Simulation summary

transition-state theory on r2SCAN+rVV10 gives the reaction Ru(EtCp)2 → C14H17Ru* + H* (by C-H scission; Ru(EtCp)2 = bis(ethylcyclopentadienyl)ruthenium) at a full inhibitor layer of trimethylamine (bound by NMe3 → C3H8N* + ½ H2; 3.2 per nm²) on bare Ru(0001) (1.57 nm² cell, gas at 10 Pa) (remark: not checked against measurements; an unconfirmed saddle; with estimated vibrations) an Arrhenius activation energy at 250 °C, relative to the adsorbed state of 0.93 eV, a log10 of the forward prefactor in s⁻¹ at 250 °C, with the adsorbed state as the initial state of 12.8, a base-10 logarithm of the unimolecular rate constant from the adsorbed state in s⁻¹ at 250 °C of 3.8, a log10(k_rev/s⁻¹) at 250 °C of 6.1 and a decadic logarithm of the reaction probability per incident molecule at 250 °C of -7.5.

CCSD(T)//ωB97X-D3(BJ) gives the gas-phase dissociative electron attachment e⁻ + GaClBr → GaBr + Cl⁻ (remark: not checked against measurements) a 0 K thermochemical limit for the reaction of -1.51 eV.

HSE06 (relaxed in HSE06) predicts that oxygen interstitial in low-density a-InGaZnO4 with a density of 5.53 g cm⁻³ (peroxide-type site, coordination in charge state 0: O_a (Ga 1.87 Å, Zn 1.95 Å), O_b (Zn 1.96 Å, Zn 2.19 Å), Fermi level: CBM, reference: ½O2) (remark: a learned potential made the glass; not checked against measurements, and a related check on crystals missed; one site in one model; includes a lasting rearrangement of the glass; the glass itself moved as HSE06 relaxed it) has a defect formation energy E^f[X^q] for q = 0 of 1.14 eV.

HSE06 hybrid DFT gives (In, Y)-codoped w-AlN with In on 8.33% and Y on 8.33% of cation sites (fully relaxed, single Al40In4Y4N48 SQS) a longitudinal bulk acoustic wave velocity along the c axis, open circuit of 9.43 km s⁻¹.

LAK + Boltzmann transport with a constant mean free path predicts that Ru3Al2B2 (Cmmm) (r2SCAN structure, axes c < a < b) (remark: not checked against measurements) has an orbital contribution to the transverse MR ratio (3-axis avg., B·λ = 100 T·nm) of 0.87 %, an orbital contribution to the transverse MR ratio (3-axis avg., B·λ = 1000 T·nm) of 34 %, an orbital Δρ/ρ (B ∥ I, three-axis average, Bℓ = 100 T nm) of 0.26 % and an orbital Δρ/ρ (B ∥ I, three-axis average, Bℓ = 1000 T nm) of 6.7 %.

r2SCAN on r2SCAN+rVV10 geometries predicts that an N atom (bonded to 2 C and Si; one of 3 alike) of gaseous tris(dimethylamino)(methyl)silane (SiMe(NMe2)3) (isolated molecule) has a ground-state q_Bader(N) of -1.56 e and a final-state partial charge on N from Bader analysis, including the charge of the core hole of -1.32 e.

DFT (PBEsol) gives tellurium-doped o-HfO2 (Pbcn), dopant content 12.5% of cation sites (fully relaxed, single Hf28Te4O64 SQS) (remark: not checked against measurements) a minimum pseudocubic lattice parameter of 4.986 angstrom, a pseudocubic lattice parameter bpc, with apc ≤ bpc ≤ cpc of 5.209 angstrom and a max(apc, bpc, cpc) of 5.635 angstrom.

PBE0-D3(BJ) on r2SCAN+rVV10 geometries gives the reaction Y-O + H2O → Y-OH + H-O of one molecule with one Y-O bond in Y2Si2O7 in the amorphous state (at one 2.26 Å bond picked for a low product, with the attacked Y bonded to 8 O, and the leaving O to 1 Si and 2 Y at angles of 98° and 141° to the bond) (remark: the same calculation in r2SCAN+rVV10 missed its lab check on reaction energies; a learned potential made the glass; other bonds change too; the search is unsure in glasses with a metal; the attacked bond doesn't fully break) a reaction energy relative to the gas-phase molecule and the pristine glass (negative = exothermic) of -1.72 eV.

r2SCAN on r2SCAN+rVV10 geometries gives an unsupported 6-cation-layer (100) slab cleaved from ferroelectric o-ZrO2 (Pca21) (polar c axis, 1×2 surface cell (51 Å²), unpassivated, 1 Sr_Zr + 1 V_O per cell, Sr in the surface cation layer) (remark: the same calculation in r2SCAN+rVV10 missed its lab check; the doped film is only metastable with the dopants in the middle) a segregation energy from the film's middle (negative if favorable) of -1.843 eV per Sr.

r2SCAN meta-GGA predicts that the 11 non-hydroxyl O atoms (those within 4 Å of the defect) at interstitial H (charge -1; as a hydroxyl; nearest metals Ga at 2.3 Å, Zn at 2.5 Å, In at 2.7 Å, In at 2.8 Å and Zn at 2.8 Å) in amorphous In-Ga-Zn oxide (In:Ga:Zn = 2:1:1) (remark: not checked against measurements; a learned potential made the glass; it may ionize in a larger cell; metals trap two of the electrons, and in HSE06 such forms are almost never as stable as charge +1; includes a lasting rearrangement of the glass; without the cell's charged background, about 0.2 eV higher per unit of positive charge) has a mean O 1s binding energy shift in the initial-state approximation, relative to the same atoms without the defect of 0.09 eV.

LC-ωPBE-D3(BJ)/SMD//B3LYP-D4 predicts that the aqueous oxidation of the Ge-H bond of Ge(SiH3)2(OH)-H (a cluster model of SiGe) by H2O2 (3 further explicit waters, etchant at 1 mol/L, one-step oxidation) (remark: this method missed its lab check; the change with temperature is unreliable; B3LYP-D4 and ωB97M-V disagree, so the saddle may be misplaced; ωB97M-V's barriers for Ge and SiGe are far above those from measured etch rates) has a log10 of the per-bond transition state theory rate in s⁻¹ at 80 °C in 1 M etchant of -15.0.

scalar-relativistic Hartree-Fock gives an isolated pair of neutral O and Ga atoms (lowest electronic state found, relative to the separate atoms) (remark: not checked against measurements) a V(r = 0.4 Å) of 956.9 eV, a V(r = 0.45 Å) of 672.7 eV, a V(r = 0.5 Å) of 484.7 eV, a V(r = 0.6 Å) of 268.7 eV, a V(r = 0.7 Å) of 159.1 eV and a V(r = 0.8 Å) of 97.83 eV.

RPBE ΔSCF on r2SCAN+rVV10 geometries gives a C atom (bonded to 2 H and 2 C) of intact adsorbed Si(nPr)Cl3 on bare TiN(100) surface (at a coverage of 0.86/nm²) (remark: not checked against measurements; at best metastable, as a reacted form is lower; a bond of the surface opens; the hole is probably overscreened in this small cell) a core-level C 1s binding-energy shift (relative to C bonded to 2 H and 2 C in gaseous Si(nPr)Cl3, after adding the adsorbate-free surface's work function) of -2.49 eV.

DFT-LDA predicts that (Mg, W) co-doped anatase TiO2 (1 Mg_Ti + 1 W_Ti in 8 f.u.) (stress-free P-42m cell, most stable atomic arrangement found, axes from the ideal anatase unit cell (a ≤ b)) (remark: the same calculation in r2SCAN+rVV10 missed its lab check) has a polar soft-mode frequency ωSM along a of 219 cm⁻¹, a wavenumber of the soft transverse optical phonon polarised along b of 219 cm⁻¹, a soft-mode frequency ωs in the c direction of 355 cm⁻¹, a fraction of the a-axis ionic permittivity due to the soft mode of 0.19, a soft-mode fraction of the ionic dielectric tensor component ε_ion,bb of 0.19 and a soft-mode fraction of the ionic dielectric constant along c of 0.63.

harmonic transition-state theory on rev-vdW-DF2 predicts that Si2Cl6(ads) → SiCl2SiCl3(ads) + Cl(ads) on Si-terminated TaSi2(10-12) (remark: this method missed its lab check on barriers) has a log10 of the forward rate coefficient in s⁻¹ at 200 °C of 8.9, a log10 of the forward rate coefficient in s⁻¹ at 300 °C of 9.5, a log10 of the forward rate coefficient in s⁻¹ at 400 °C of 9.9, a log10 kb (s⁻¹ per site, unit coverages) at 300 °C of -1.4 and a log10 of the reaction probability per gas-surface collision at 300 °C of -3.4.

r2SCAN with semicore states predicts that an O atom (bonded to 1 In and 3 Ga at 1.88 to 2.34 Å) in amorphous In-Ga-O with In:Ga = 1:2 (pristine structure from quench run 1) (remark: such values missed their lab check; a learned potential made the glass) has an oxygen-17 quadrupolar coupling C_Q of -2.98 MHz.